[PBEsol + Boltzmann transport with a constant relaxation time] orthorhombic NbNiP (space group Pnma, #62), r²SCAN meta-GGA geometry, axes labelled c, a, b from longest to shortest (remark: the same calculation in r2SCAN missed its lab check on Hall coefficients for a constant mean free path; the mean Hall coefficient's sign depends on the scattering that is assumed): initial slope dρ_H/dB of the ordinary Hall resistivity for B ∥ a at 295 K (negative if electron-like) = 4.60 ×10⁻¹⁰ m³/C, normal Hall coefficient at 295 K (low field along b, negative for n-type conduction) = 8.59 ×10⁻¹⁰ m³/C, ordinary Hall coefficient R0 in the low-field limit (T = 295 K, H ∥ c, negative for electrons) = -25.4 ×10⁻¹⁰ m³/C, ordinary Hall effect (OHE) coefficient averaged over orientations at 295 K (weak field, negative for electrons) = -4.08 ×10⁻¹⁰ m³/C
[HSE06 + Boltzmann transport with a constant mean free path] h-ScRuSi, r2SCAN-relaxed structure (remark: the same calculation in r2SCAN missed its lab check; the mean Hall coefficient's sign depends on the scattering that is assumed; so anisotropic that a polycrystal's value can lie far from the mean; numerically unsure, as it hardly conducts in one direction): initial slope dρ_H/dB of the ordinary Hall resistivity for B ∥ a at 295 K (negative if electron-like) = -0.269 ×10⁻¹⁰ m³/C, ordinary Hall coefficient R0 in the low-field limit (T = 295 K, H ∥ c, negative for electrons) = 27.0 ×10⁻¹⁰ m³/C, ordinary Hall effect (OHE) coefficient averaged over orientations at 295 K (weak field, negative for electrons) = 8.83 ×10⁻¹⁰ m³/C
[HSE06 + Boltzmann transport with a constant mean free path] tetragonal Nb3Si (space group I-4, #82), r2SCAN-relaxed structure (remark: the same calculation in r2SCAN missed its lab check; a component's sign depends on the scattering that is assumed): initial slope dρ_H/dB of the ordinary Hall resistivity for B ∥ a at 295 K (negative if electron-like) = -5.17 ×10⁻¹⁰ m³/C, ordinary Hall coefficient R0 in the low-field limit (T = 295 K, H ∥ c, negative for electrons) = 1.24 ×10⁻¹⁰ m³/C, ordinary Hall effect (OHE) coefficient averaged over orientations at 295 K (weak field, negative for electrons) = -3.03 ×10⁻¹⁰ m³/C
[LAK + Boltzmann transport with a constant mean free path] Cu5As2 (space group Ibam), r2SCAN structure, axes c < a < b (remark: the same calculation in r2SCAN missed its lab check): initial slope dρ_H/dB of the ordinary Hall resistivity for B ∥ a at 295 K (negative if electron-like) = 1.04 ×10⁻¹⁰ m³/C, normal Hall coefficient at 295 K (low field along b, negative for n-type conduction) = 1.18 ×10⁻¹⁰ m³/C, ordinary Hall coefficient R0 in the low-field limit (T = 295 K, H ∥ c, negative for electrons) = 1.61 ×10⁻¹⁰ m³/C, ordinary Hall effect (OHE) coefficient averaged over orientations at 295 K (weak field, negative for electrons) = 1.27 ×10⁻¹⁰ m³/C
[HSE06 + Boltzmann transport with a constant relaxation time] tetragonal Mg2Ir5GaB2 (space group P4/mbm, #127), r2SCAN-relaxed structure (remark: the same calculation in r2SCAN missed its lab check on Hall coefficients for a constant mean free path): initial slope dρ_H/dB of the ordinary Hall resistivity for B ∥ a at 295 K (negative if electron-like) = 2.99 ×10⁻¹⁰ m³/C, ordinary Hall coefficient R0 in the low-field limit (T = 295 K, H ∥ c, negative for electrons) = 4.67 ×10⁻¹⁰ m³/C, ordinary Hall effect (OHE) coefficient averaged over orientations at 295 K (weak field, negative for electrons) = 3.55 ×10⁻¹⁰ m³/C
[HSE06 + Boltzmann transport with a constant relaxation time] cubic Sr4Bi3 (space group I-43d, #220), r2SCAN-relaxed structure (remark: the same calculation in r2SCAN missed its lab check on Hall coefficients for a constant mean free path; without dispersion, so weakly bound layers or chains may lie too far apart): normal Hall coefficient at 295 K (low field, negative for n-type conduction) = 37.7 ×10⁻¹⁰ m³/C
[r2SCAN + SOC + Boltzmann transport with a constant relaxation time] FeSi-type PtGa, r2SCAN-relaxed structure (remark: the same calculation in r2SCAN missed its lab check on Hall coefficients for a constant mean free path): normal Hall coefficient at 295 K (low field, negative for n-type conduction) = 6.06 ×10⁻¹⁰ m³/C
[PBEsol + Boltzmann transport with a constant relaxation time] tetragonal CaNiN (space group P42/mmc, #131), r2SCAN-relaxed structure (remark: the same calculation in r2SCAN missed its lab check on Hall coefficients for a constant mean free path; a component's sign depends on the scattering that is assumed; so anisotropic that a polycrystal's value can lie far from the mean; numerically unsure, as it hardly conducts in one direction): initial slope dρ_H/dB of the ordinary Hall resistivity for B ∥ a at 295 K (negative if electron-like) = 4.19 ×10⁻¹⁰ m³/C, ordinary Hall coefficient R0 in the low-field limit (T = 295 K, H ∥ c, negative for electrons) = 0.116 ×10⁻¹⁰ m³/C, ordinary Hall effect (OHE) coefficient averaged over orientations at 295 K (weak field, negative for electrons) = 2.83 ×10⁻¹⁰ m³/C